Within PBE+D3(BJ), the (100) surface of α-cristobalite SiO2 (space group P41212) (5.0 Å film) (remark: doubtful: it includes the strain energy of another functional's geometry) is found to have a surface energy γ of 0.77 J/m^2. As measured, SiO2 (amorphous) has a mean surface energy of 0.259 J/m² (296 K, surface enthalpy, dried precipitated silica gel, heat of solution calorimetry). Within HSE06@PBE, an isolated sheet of SnPtSSe3 (space group Pm) (2-layer slab) (remark: doubtful) is found to have a valence band maximum below the vacuum level of 5.99 eV. Within PET-MAD-S 1.6 (machine-learned potential), a neutral C vacancy (site 3 of 3) in Zr4MoC5 (space group R-3m) (30-atom cell, from the pure elements) is found to have a defect formation enthalpy ΔHf of -0.68 eV. Within DFT-r2SCAN, Fe2CoNi (space group P4/mmm) is found to have an electronic density of states near the Fermi level (within about 0.4 eV) of 0.870 states/eV per atom, a spin polarization near the Fermi level of -68.09 % and a max. atomic spin moment ms of 3.079 Bohr magnetons. Within DFT-PBEsol, AlBN2 (space group Pmn21) is found to have an a of 2.821 angstrom, a unit cell dimension b of 5.044 angstrom, a unit cell dimension c of 4.498 angstrom, a crystal density of 3.415 g/cm^3, a mean NN distance of 1.636 angstrom and an avg. distance from Al to its 4 NNs of 1.852 angstrom. A (001) slab of clinopyroxene MgGeO3 (5.1 Å thick film) was studied in DFT-PBEsol, where its surface energy γ equals 1.17 J/m^2. Neutral V_Ca in Sr2CaO3 (space group P-3m1) (-2.4% biaxial strain in the (0001) plane (cubic {111}), 24-atom supercell, referenced to the pure elements) was studied in DFT (LDA) (remark: doubtful: it includes the strain energy of another functional's geometry), where its defect formation enthalpy ΔHf equals 9.08 eV. Within DFT (LDA), neutral V_Zr in Ni3Sn-type ZrNi3 (simulation box of 24 atoms) is found to have an electronic density of states near the Fermi level (within about 0.4 eV) of 1.159 states/eV per atom. NiCo2S4 (space group Fd-3m) was studied in DFT (LDA), where its electronic density of states near the Fermi level (within about 0.4 eV) equals 0.559 states/eV per atom. A (010) slab of In2GaAs2Sb (space group Cm) (6.4 Å thick film) was studied in DFT-PBEsol, where its theoretical energy gap equals 0.20 eV. Within DFT-PBE, a sheet of Hf2Sn2SeS3Te4 is found to have a work function of 5.55 eV. Within DFT (LDA), CsCl-type NiAl is found to have an electronic density of states near the Fermi level (within about 0.2 eV) of 0.397 states/eV per atom and an average electron speed at the Fermi level of 7.534 10⁵ m/s. Within HSEsol, Rb2MgZnH6 (space group Fm-3m) is found to have a theoretical energy gap of 1.17 eV. Within optB88-vdW, a (100) slab of PtPdGeSi (space group Pmn21) (3.6 Å thick film) is found to have an electronic density of states near the Fermi level (within about 0.2 eV) of 0.548 states/eV per atom. YInSc4AlN7 (space group Imm2) was studied in PET-OMat-S (machine-learned potential), where its maximum phonon frequency at Γ (simulation cell) equals 665.0 cm^-1. A sheet of SnZnSe2 (space group R3m) (2 layers) was studied in PBE+D3(BJ), where its mean NN distance equals 2.562 angstrom, its vertical distance between the top and bottom atoms equals 12.74 angstrom and its average spacing between neighboring layers equals 7.863 angstrom.